compound; space group; case; functional; remark; result
HfF4(100); -; reaction Hf* + 4 F* + 4 C2H6(g) → Hf vacancy + Hf(C2H5)4(g) + 4 HF(g) at a top Hf atom (originally bonded to 6 F), 1.52 nm² cell; ωB97M-V//r2SCAN+rVV10; r2SCAN+rVV10 missed its lab check on which materials etch; overall reaction energy per atom removed 13.63 eV
rutile-structured TiO₂ with Ti-site Ge substitution (1 in 8 f.u.); -; commensurately strained (110) film on SnO₂, P1 structure, indexed on the ideal rutile cell with a ≤ b; LDA; "not checked against measurements; for one orientation of the dopants; the cell is polar, so this may be a frozen ferroelectric's response; undoped rutile TiO2 comes out much too soft; includes local shifts around the defects"; ionic polarization from formal charges 27.8 μC/cm²
otherwise hydrogen-terminated silicon (001)-(2×1) with one arsenic atom in the nearest equivalent top site not bonded to the reaction site; -; reaction Cl* + H* → HCl(g) (recombinative desorption) at the two atoms of one dimer (Si-Cl and Si-H), As left uncapped by H, simulation cell 2.36 nm² in area; r2SCAN+rVV10; the saddle may be that of another motion; "Cl-H distance at the transition state (a bond that the reaction forms) 1.28 Å; Si-H distance at the transition state (a bond that the reaction breaks) 3.70 Å; Si-Cl distance at the transition state (a bond that the reaction breaks) 2.96 Å; lower bound on the transition state's imaginary frequency 146 cm-1"
RuAl; Pm3̄m; Co_Ru at the (110) APB, R = 1/2[11̄1], after in-plane sliding away from the ideal structure; PBEsol on r2SCAN geometries; "not checked against measurements; the guest's magnetic state differs between sites; this method finds another magnetic state"; "segregation energy (on the site nearest the fault plane, negative if bound) 0.250 eV; segregation energy (on the lowest site near the fault, negative if bound) -0.020 eV"
RhAl; Pm3̄m; unsupported (110) film with a thickness of 0.42 nm, made, 2-layer slab; PBEsol on rescaled r2SCAN geometries; -; density of states at the Fermi level 0.541 states/(eV atom)
cubic InAs; F4̄3m; Sb_In, using elemental reference phases for the atomic chemical potentials; rev-vdW-DF2 with HSE06 band edges; not checked against measurements; "formation energy with Fermi level in mid gap 1.01 eV; most stable charge with Fermi level in mid gap 2 e"
amorphous form of Ga₂O₃; -; "O atom (neighbours Ga at 1.81 Å (which has 4 O), Ga at 1.85 Å (4 O), Ga at 2.01 Å (4 O); 2.73 Å from the defect) at an O vacancy (charge +1; the missing O was bonded to 3 Ga; nearest metals Ga at 1.7 Å, Ga at 1.9 Å, Ga at 2.5 Å, Ga at 3.0 Å and Ga at 3.5 Å)"; HSE06 on r2SCAN geometries; "a learned potential made the glass; this form is never the stable one in HSE06"; "net s spin on the atom (in its PAW sphere) 0.005 electrons; net p spin on the atom (in its PAW sphere) 0.051 electrons"
amorphous indium gallium oxide with an atomic In:Ga ratio of 1:5; -; Ga atom (bonded to 5 O at 1.87 to 2.03 Å), quenched structure 2, no defects; r2SCAN with semicore states; "such values missed their lab check; a learned potential made the glass"; quadrupole coupling C_Q of ⁷¹Ga 9.3 MHz
gas-phase dissociative electron attachment e⁻ + Si(OH)(OEt) → Si(OEt) + OH⁻; -; -; B2GP-PLYP-D3(BJ)//ωB97X-D3(BJ); not checked against measurements; thermochemical threshold energy at 0 K 3.53 eV
hydroxylated monoclinic ZrO2(-111), with 4.5 bridging OH per nm²; -; "reaction O-[C6H11]* + Ru(EtCp)2 → O-Ru(EtCp)* + [C6H11]EtCp (Ru(EtCp)2 = bis(ethylcyclopentadienyl)ruthenium) at a full inhibitor layer of 3-hexyne (bound by hexyne + H* → C6H11*; 3.0 per nm²), less one molecule per cell,, 1.33 nm² cell, gas at 10 Pa"; transition-state theory on r2SCAN+rVV10; "not checked against measurements; from a constrained structure, not a true saddle; other bonds change too; the reference layer relaxed to a lower form; the separated products may be too high; with estimated vibrations"; "log10 of the net rate per site in s⁻¹, ignoring competing reactions (150 °C) -33.2; log10 of the net rate per site in s⁻¹, ignoring competing reactions (250 °C) -27.2; log10 of the net rate per site in s⁻¹, ignoring competing reactions (350 °C) -23.1"
zinc-blende GaP; -; migration of the Si_Ga–V_Ga pair, path: the lowest for long-range travel, charge -2; HSE06; not checked against measurements; "migration barrier 2.63 eV; migration volume (positive if pressure raises the barrier) -2.1 Å³; slope of the migration barrier with tensile biaxial strain in the (001) plane (minimum over orientations) -45 meV/%; slope of the migration barrier with tensile biaxial strain in the (001) plane (maximum over orientations) 130 meV/%; slope of the migration barrier with tensile strain under uniaxial stress along [110] (minimum over orientations) -30 meV/%; slope of the migration barrier with tensile strain under uniaxial stress along [110] (maximum over orientations) 70 meV/%"
amorphous SiO₂ with 4.1 OH/nm²; -; "reaction C4H7O2* + H* → C3H8 + CO2* at a full inhibitor layer of butanoic acid (bound by nPrCOOH + OH* → C4H7O2* + H2O; 3.4 per nm²), A = 1.45 nm² per cell"; ωB97M-V//r2SCAN+rVV10; "r2SCAN+rVV10 missed its lab check on layers' densities and losses; one patch of a glass that a learned potential made; the slab has a lower form"; reaction energy (to the separated products) 1.94 eV